O-site N dopant in a-InGaZnO4, at an O site originally bonded to Ga at 1.93 Å, Zn at 1.95 Å, Ga at 1.97 Å | DFT-r2SCAN (remark: a learned potential made the glass; not checked against measurements, and a related check on crystals missed; the RPA puts such levels lower in energy; one site in one model; includes a lasting rearrangement of the glass) | (-/+) transition level below the conduction band: 0.45 eV